DFT results

the (010) orthorhombic Ba2Ta2O7 surface (Cmcm, no. 63) was studied in r2SCAN meta-GGA, where its H2O adsorption energy equals -0.71 eV.

the (010) monoclinic CaLaCrTiO6 surface (Pc, no. 7) was studied in PET-MAD, where its MLIP molecular adsorption energy of CH4 (MLIP-relaxed structures) equals -0.37 eV.